DFT results

interstitial C at the asymmetric 52.2° grain boundary (3 -4 0)/(2 -11 10) (Σ75) in fcc Ir, site ranked 2 of 160 from the most stable by a learned potential, 0.9 solute atoms per nm² / RPBE (remark: not checked against measurements) / segregation energy E_seg, referenced to the lowest-energy site in bulk Ir (negative means segregation is favorable): -1.59 eV